Calculated properties

Calculations on a W atom (in C5O5W; bonded to 5 C, and to Al and Ni of the surface) of reacted W(CO)6 (split into C5O5W (on Al and Ni) and CO (on Ni)) on bare NiAl(110) (coverage 1.08 per nm²) with RPBE ΔSCF on r²SCAN+rVV10 geometries (remark: its lab check passed, but had no case like this; its calibration, in a metal, may not carry over; other products may be lower; less sure for a transition metal in a compound) yield an E_B(W 4f7/2) (E_F = 0, calibrated to one experimental line) of 31.36 eV.